compound & space group & system & method & remark & result & measured \\
\hline
HfO$_{2}$ & C2/m & (010) surface, slab thickness = 11.8 Å & r²SCAN & - & electron affinity χ 2.3 eV & HfO2 (phase not stated): electron affinity = 2.7 eV \\
ordered Hf$_{0.25}$Zr$_{0.75}$N & P$\bar{6}$m2 & neutral vacancy on the Zr sublattice (site 1 of 2), 32-atom host supercell, chemical potentials taken from the elemental phases & r2SCAN+D3(BJ)-ATM & - & E$_{f}$ 4.4 eV & - \\
Sr$_{3}$Au$_{2}$Rh$_{2}$Ge$_{4}$ & C2/m & - & r²SCAN & - & unit cell dimension a 6.127 Å; length of lattice vector b 25.65 Å; cell length c 4.314 Å & - \\
CdBr$_{2}$ & - & Tl dopant on a Cd site in a sheet, site fraction 1/12 & SevenNet-l3i5 (machine-learned potential) & - & substitution energy 0.9 eV & - \\
ZrSnSe$_{4}$ & P2$_{1}$/m & - & HSE12s & - & theoretical band-gap energy 1.3 eV & - \\
Mn$_{2}$ZnC & R3m & (11$\bar{2}$0) surface, slab thickness = 8.4 Å & HSE06 & - & density of states within about 0.2 eV of the Fermi energy 0.229 states/eV per atom; spin polarisation in the vicinity of the Fermi level 9.40 %; largest local magnetic moment (spin contribution) 3.267 Bohr magnetons & - \\
La$_{2}$IrIn$_{8}$ & P4/mmm & neutral In-on-La antisite defect, 33-atom simulation cell & r²SCAN & - & density of states within about 0.4 eV of the Fermi energy 0.408 states/eV per atom & - \\
MgCdSSe & P3m1 & (11$\bar{2}$0) surface, slab thickness = 10.4 Å & HSE06 & - & surface energy σ 0.4 J m⁻² & - \\
Pb$_{6}$S$_{2}$Se$_{3}$Te & P$\bar{3}$m1 & Sb dopant on a Pb site (site 1 of 3), site fraction 1/24 & PBEsol & - & theoretical widest DOS gap near the Fermi level E$_{F}$ 0.217 eV; theoretical HOMO-LUMO gap 0.000 eV & - \\
Cu$_{2}$MnGeSe$_{4}$ & I$\bar{4}$2m & Ag dopant on a Cu site, site fraction 1/8 & HSE06 & - & net spin magnetic moment per cell 20 Bohr magnetons; largest local magnetic moment (spin contribution) 4.423 Bohr magnetons & - \\
Ni$_{6}$Zn$_{2}$N & Fm$\bar{3}$m & (111) surface, slab thickness = 12.5 Å & r²SCAN & - & surface energy σ 1.9 J m⁻² & - \\
Ag$_{5}$Cu & Cm & - & PET-MAD-S 1.6 (machine-learned potential) & - & lowest zone-center optical phonon frequency (negative if imaginary) 42.97 1/cm & - \\
AuSn$_{2}$Sb & R$\bar{3}$m & (11$\bar{2}$0) surface, slab thickness = 8.4 Å & LDA (VWN) & - & density of states within about 0.2 eV of the Fermi energy 0.454 states/eV per atom & - \\
CoAg$_{3}$C$_{6}$N$_{6}$ & P$\bar{3}$1m & neutral vacancy on the Ag sublattice, 32-atom host supercell, chemical potentials taken from the elemental phases & HSE06 & doubtful: it includes the strain energy of another functional's geometry & E$_{f}$ 2.7 eV & - \\
Ti5AlPb2 & I4/mcm & - & PBEsol & - & bulk modulus B 115 GPa & - \\
Mn$_{3}$Ga$_{2}$Al & Cmmm & - & r²SCAN & - & unit cell dimension a 3.798 Å; length of lattice vector b 11.41 Å; cell length c 3.729 Å & - \\
Fe$_{2}$CoB$_{2}$ & P4/mbm & (101) surface, slab thickness = 3.8 Å & r²SCAN & doubtful & surface energy σ 2.9 J m⁻² & - \\
HgS & Pmn2$_{1}$ & (100) surface, slab thickness = 15.3 Å & PBEsol & - & electron affinity χ 4.6 eV & - \\
ordered NpAs$_{0.25}$P$_{0.75}$ & Im$\bar{3}$m & - & MACE-MPA-0 (machine-learned potential) & - & bulk modulus B 120 GPa & - \\
Fe$_{3}$Co$_{2}$Ni & P4mm & (110) surface, slab thickness = 5.2 Å & HISS & - & magnetic moment 2.4 μB per atom & - \\
Co$_{3}$PtNi$_{2}$ & - & slab model of the (001) surface, thickness ≈ 10 Å, Fe substituted for the outermost Co & HSE06 & doubtful: the run may have ended in a false, metastable or unconverged electronic or spin state & work function φ 4.2 eV & - \\
BaCa & P4/nmm & (110) surface, 9.9 Å film & LDA & - & theoretical band-gap energy 0.0 eV & - \\
SnGa$_{4}$S$_{7}$ & Pc & Cl dopant on a S site (site 4 of 7), site fraction 1/14 & r²SCAN & - & unit cell dimension a 7.344 Å; length of lattice vector b 6.577 Å; cell length c 12.46 Å; average distance from the dopant site to its 3 nearest neighbors 2.552 Å; relative change in mean atomic volume 3.094 % & - \\
PtPd6Au2 & C2/m & (100) surface, 12.5 Å film & r²SCAN & - & mean distance to the closest neighbouring atom 2.729 Å; vertical distance between the film's topmost and bottommost nuclei 11.26 Å; shortest nearest-neighbor distance 2.677 Å & - \\